W3Al (P4/mmm); r2SCAN-L; atomic volume 15.7 Å³ per atom
PdCu8 (I4/mmm), +1.2% uniaxial strain along [001]; MEAM (force field); strain-induced change in total energy 0.405 meV atom⁻¹; uniaxial tensile stress (negative in compression) 0.926 GPa
YCu2GeP (I4mm), on the lattice of YRu2GeP; r2SCAN+rVV10 (remark: doubtful); N(E) within ~0.2 eV of E_F 0.358 states/eV per atom
AsFeIrLaP (C222); PET-OMat-S (machine-learned potential) (remark: without LO-TO splitting); highest-frequency Γ mode without LO–TO splitting 399 1/cm